An O atom (bonded to 1 In and 2 Zn; 3.06 Å from the defect) at an O vacancy (charge 0; the missing O was bonded to 3 In and 1 Ga; nearest metals In at 1.5 Å, In at 2.1 Å, Ga at 2.5 Å, In at 2.8 Å and Ga at 3.5 Å) in glassy InGaZnO₄ was studied in LAK on r2SCAN geometries (remark: such values missed their lab check; a learned potential made the glass), where its C_Q(¹⁷O) equals -2.74 MHz.